DFT results

* a shorted capacitor of polar (Pca21) ZrO2 (001) between Ti-ended TiN(111) electrodes, 8 cation planes thick, rock-salt TiN strained to fit the film, abrupt single-domain model, polarization counted from cubic fluorite, with 1/2 O removed for each outermost cation at its top interface, at the bottom electrode: PBEsol with a finer k-mesh on r2SCAN+rVV10 geometries (remark: the same calculation in r2SCAN+rVV10 missed its lab check; a band edge is near the Fermi level in r2SCAN+rVV10, so carriers may spill into the film; electrons in the film probably pin an interface's barrier; includes any change in the interface's bonding) change in the electron barrier on polarization switching (pointing away from the electrode minus toward it) 0.19 eV
* short-circuited metal-insulator-metal stack of hexagonal wurtzite GaN(0001) with VO2-terminated SrVO3(001) on both sides, 8 cation planes thick, cubic perovskite SrVO3 strained to fit the film, abrupt single-domain model: spin-polarized r2SCAN+rVV10 on geometries relaxed without spin (remark: the same calculation in r2SCAN+rVV10 missed its lab check; an electrode reconstructed; sensitive to spin; a band edge is near the Fermi level in r2SCAN+rVV10, so carriers may spill into the film; includes any change in the interface's bonding) change in the electron barrier on polarization switching (pointing away from the electrode minus toward it) 1.99 eV
* wurtzite-phase Al0.67Sc0.33N(0001) layer between two molybdenum (110) contacts held at the same potential, 8 cation planes thick, ordered alloy with zigzag chains of the rarer cation, bcc Mo strained to fit the film, abrupt single-domain model, with Pt in place of the metal of the electrode's first plane at its top interface, at the bottom electrode: PBEsol with a finer k-mesh on r2SCAN+rVV10 geometries (remark: the same calculation in r2SCAN+rVV10 missed its lab check; an electrode reconstructed; includes any change in the interface's bonding) change in the electron barrier on polarization switching (pointing away from the electrode minus toward it) -0.24 eV
* short-circuited Ru(0001)/Hf0.5Zr0.5O2(111)/Ru(0001) capacitor with a polar Pca2_1 film, 6 cation planes thick, ordered alloy, hcp Ru strained to fit the film, abrupt single-domain model, polarization counted from cubic fluorite, with V in place of all the outermost cations and 1/2 O added for each outermost cation at its top interface, at the bottom electrode: PBEsol with a finer k-mesh on r2SCAN+rVV10 geometries (remark: the same calculation in r2SCAN+rVV10 missed its lab check; sensitive to spin; includes any change in the interface's bonding) change in the electron barrier on polarization switching (pointing away from the electrode minus toward it) -0.15 eV
* short-circuited W(110)/ZrO2(001)/W(110) capacitor with a polar Pca2_1 film, 8 cation planes thick, bcc W strained to fit the film, abrupt single-domain model, polarization counted from cubic fluorite, with 1/2 O added and 1/2 H added for each outermost cation at its top interface, at the bottom electrode: LDA on r2SCAN+rVV10 geometries (remark: the same calculation in r2SCAN+rVV10 missed its lab check; includes any change in the interface's bonding) change in the electron barrier on polarization switching (pointing away from the electrode minus toward it) -0.30 eV
* short-circuited TiN(111)/Pca2_1-Hf0.5Zr0.5O2(001)/TiN(111) heterostructure with each electrode terminated by its Ti plane, 8 cation planes thick, ordered alloy, rock-salt TiN strained to fit the film, abrupt single-domain model, polarization counted from cubic fluorite, with La in place of all the outermost cations and 1/2 O removed for each outermost cation at its top interface, at the top electrode: spin-polarized r2SCAN+rVV10 on geometries relaxed without spin (remark: the same calculation in r2SCAN+rVV10 missed its lab check; sensitive to spin; includes any change in the interface's bonding) change in the electron barrier on polarization switching (pointing away from the electrode minus toward it) 0.81 eV
* RuAl(110)/Pca2_1-Hf0.5Zr0.5O2(001)/RuAl(110) heterostructure under short-circuit boundary conditions, 8 cation planes thick, ordered alloy, CsCl-type RuAl strained to fit the film, abrupt single-domain model, polarization counted from cubic fluorite, with 1/2 F added for each outermost cation at its top interface, at the bottom electrode: RPBE on r2SCAN+rVV10 geometries (remark: the same calculation in r2SCAN+rVV10 missed its lab check; includes any change in the interface's bonding) change in the electron barrier on polarization switching (pointing away from the electrode minus toward it) -0.06 eV
* wurtzite-type Al0.86Sc0.14N(0001) capacitor with V-terminated VN(111) electrodes at zero bias, 8 cation planes thick, ordered alloy with zigzag chains of the rarer cation, rock-salt VN strained to fit the film, abrupt single-domain model: spin-polarized r2SCAN+rVV10 on geometries relaxed without spin (remark: the same calculation in r2SCAN+rVV10 missed its lab check; includes any change in the interface's bonding) change in the electron barrier on polarization switching (pointing away from the electrode minus toward it) -1.02 eV
* short-circuited Au(111)/HfO2(001)/Au(111) capacitor with a polar Pca2_1 film, 8 cation planes thick, fcc Au strained to fit the film, abrupt single-domain model, polarization counted from cubic fluorite: r2SCAN+rVV10 (remark: this method missed its lab check; an electrode reconstructed; includes any change in the interface's bonding) change in the electron barrier on polarization switching (pointing away from the electrode minus toward it) -0.16 eV, effective screening length -0.012 Å
* a shorted capacitor of polar (Pca21) ZrO2 (111) between Ru(0001) electrodes, 6 cation planes thick, hcp Ru strained to fit the film, abrupt single-domain model, polarization counted from cubic fluorite, with 1 O added for each outermost cation at its top interface, at the bottom electrode: PBEsol on r2SCAN+rVV10 geometries (remark: the same calculation in r2SCAN+rVV10 missed its lab check; includes any change in the interface's bonding) change in the electron barrier on polarization switching (pointing away from the electrode minus toward it) -0.28 eV
* short-circuited Cr(110)/HfO2(001)/Cr(110) capacitor with a polar Pca2_1 film, 8 cation planes thick, bcc Cr strained to fit the film, abrupt single-domain model, polarization counted from cubic fluorite: RPBE on r2SCAN+rVV10 geometries (remark: the same calculation in r2SCAN+rVV10 missed its lab check; the electrode is strained by up to 5.4%; sensitive to spin; includes any change in the interface's bonding) change in the electron barrier on polarization switching (pointing away from the electrode minus toward it) -0.16 eV
* MFM capacitor at 0 V (ferroelectric: Pca21 Hf0.5Zr0.5O2 (001), both electrodes: Si-terminated CoSi2 (001)), 8 cation planes thick, ordered alloy, fluorite-type CoSi2 strained to fit the film, abrupt single-domain model, polarization counted from cubic fluorite, with 1/2 O removed for each outermost cation at its top interface, at the bottom electrode: r2SCAN+rVV10 (remark: this method missed its lab check; the electrode is strained by up to 5.1%; includes any change in the interface's bonding) change in the electron barrier on polarization switching (pointing away from the electrode minus toward it) -0.09 eV, effective screening length -0.008 Å
* MFM capacitor at 0 V (ferroelectric: Pca21 Hf0.5Zr0.5O2 (001), both electrodes: Nb (001)), 8 cation planes thick, ordered alloy, bcc Nb strained to fit the film, abrupt single-domain model, polarization counted from cubic fluorite: LDA on r2SCAN+rVV10 geometries (remark: the same calculation in r2SCAN+rVV10 missed its lab check; includes any change in the interface's bonding) change in the electron barrier on polarization switching (pointing away from the electrode minus toward it) 0.26 eV
* short-circuited Mo(110)/ZrO2(001)/Mo(110) capacitor with a polar Pca2_1 film, 8 cation planes thick, bcc Mo strained to fit the film, abrupt single-domain model, polarization counted from cubic fluorite, with 1/2 H added for each outermost cation at its top interface, at the top electrode: r2SCAN+rVV10 (remark: this method missed its lab check; includes any change in the interface's bonding) change in the electron barrier on polarization switching (pointing away from the electrode minus toward it) 0.24 eV, effective screening length 0.020 Å
* WZ Al0.86B0.14N(0001) between N-terminated MoN(0001) plates with no voltage across them, 8 cation planes thick, ordered alloy with zigzag chains of the rarer cation, NiAs-type MoN strained to fit the film, abrupt single-domain model: LDA on r2SCAN+rVV10 geometries (remark: the same calculation in r2SCAN+rVV10 missed its lab check; the electrode is strained by up to 6.4%; an electrode reconstructed; sensitive to spin; includes any change in the interface's bonding) change in the electron barrier on polarization switching (pointing away from the electrode minus toward it) 1.37 eV
* wurtzite-phase AlN(0001) layer between two platinum (111) contacts held at the same potential, 8 cation planes thick, fcc Pt strained to fit the film, single domain, with 1/3 O added for each outermost cation at its top interface, at the top electrode: r2SCAN+rVV10 (remark: this method missed its lab check; an electrode reconstructed; an interface reacted; includes any change in the interface's bonding) change in the electron barrier on polarization switching (pointing away from the electrode minus toward it) 1.18 eV, effective screening length 0.040 Å
* a shorted capacitor of wurtzite Al0.67Sc0.33N (0001) between Ti-ended TiN(111) electrodes, 8 cation planes thick, ordered alloy with zigzag chains of the rarer cation, rock-salt TiN strained to fit the film, abrupt single-domain model, with Hf in place of all the outermost cations at its top interface, at the top electrode: LDA on r2SCAN+rVV10 geometries (remark: the same calculation in r2SCAN+rVV10 missed its lab check; the electrode is strained by up to 5.6%; includes any change in the interface's bonding) change in the electron barrier on polarization switching (pointing away from the electrode minus toward it) -0.13 eV
* short-circuited Mo(110)/Hf0.5Zr0.5O2(001)/Mo(110) capacitor with a polar Pca2_1 film, 8 cation planes thick, ordered alloy, bcc Mo strained to fit the film, abrupt single-domain model, polarization counted from cubic fluorite, with Pt in place of the metal of the electrode's first plane at its top interface, at the top electrode: PBEsol with a finer k-mesh on r2SCAN+rVV10 geometries (remark: the same calculation in r2SCAN+rVV10 missed its lab check; an electrode reconstructed; includes any change in the interface's bonding) change in the electron barrier on polarization switching (pointing away from the electrode minus toward it) -0.95 eV
* wurtzite-phase Al0.67Sc0.33N(0001) layer between two tungsten (110) contacts held at the same potential, 10 cation planes thick, ordered alloy with zigzag chains of the rarer cation, bcc W strained to fit the film, abrupt single-domain model: PBEsol with a finer k-mesh on r2SCAN+rVV10 geometries (remark: the same calculation in r2SCAN+rVV10 missed its lab check; includes any change in the interface's bonding) change in the electron barrier on polarization switching (pointing away from the electrode minus toward it) -0.46 eV
* wurtzite-phase Al0.67Sc0.33N(0001) layer between two platinum (111) contacts held at the same potential, 8 cation planes thick, ordered alloy with zigzag chains of the rarer cation, fcc Pt strained to fit the film, abrupt single-domain model, with Ti in place of the metal of the electrode's first plane at its top interface, at the top electrode: LDA on r2SCAN+rVV10 geometries (remark: the same calculation in r2SCAN+rVV10 missed its lab check; an electrode reconstructed; includes any change in the interface's bonding) change in the electron barrier on polarization switching (pointing away from the electrode minus toward it) -0.16 eV
* a shorted capacitor of polar (Pca21) HfO2 (001) between Ti-ended TiN(111) electrodes, 8 cation planes thick, rock-salt TiN strained to fit the film, abrupt single-domain model, polarization counted from cubic fluorite, with 1/2 O added and 1/2 H added for each outermost cation at its top interface, at the top electrode: r2SCAN+rVV10 (remark: this method missed its lab check; includes any change in the interface's bonding) change in the electron barrier on polarization switching (pointing away from the electrode minus toward it) -0.03 eV, effective screening length -0.002 Å
* MFM capacitor of tetragonal (P4mm) PbZr0.5Ti0.5O3 (001) with its Ir-terminated IrAl(001) top and bottom electrodes shorted, 17 cation planes thick, ending in (Zr,Ti)O2, ordered alloy, CsCl-type IrAl strained to fit the film, abrupt single-domain model: LDA on r2SCAN+rVV10 geometries (remark: the same calculation in r2SCAN+rVV10 missed its lab check; the electrode is strained by up to 5.7%; sensitive to the k-mesh; carriers spilled into the film in r2SCAN+rVV10, so barriers and fields reflect a pinned band edge, not the interface; includes any change in the interface's bonding) change in the electron barrier on polarization switching (pointing away from the electrode minus toward it) 1.14 eV
* a shorted capacitor of polar (Pca21) ZrO2 (001) between Pd(111) electrodes, 8 cation planes thick, fcc Pd strained to fit the film, abrupt single-domain model, polarization counted from cubic fluorite: LDA on r2SCAN+rVV10 geometries (remark: the same calculation in r2SCAN+rVV10 missed its lab check; the electrode is strained by up to 5.9%; includes any change in the interface's bonding) change in the electron barrier on polarization switching (pointing away from the electrode minus toward it) -0.64 eV
* a shorted capacitor of polar (Pca21) HfO2 (001) between Mo(110) electrodes, 10 cation planes thick, bcc Mo strained to fit the film, abrupt single-domain model, polarization counted from cubic fluorite: r2SCAN+rVV10 (remark: this method missed its lab check; includes any change in the interface's bonding) change in the electron barrier on polarization switching (pointing away from the electrode minus toward it) -0.45 eV, effective screening length -0.034 Å